Computed values

compound; space group; system; method; result
Ta-Nb-Mo compound TaNb₂Mo₃; Amm2; (010)-oriented surface, slab thickness = 6.4 Å; DFT-HSE06; density of states within about 0.2 eV of the Fermi level 0.886 states/eV per atom
hafnium tantalum tungsten carbide HfTa₂WC₄; P2/m; -; DFT-r2SCAN; density of states within about 0.4 eV of the Fermi level 0.304 states/eV per atom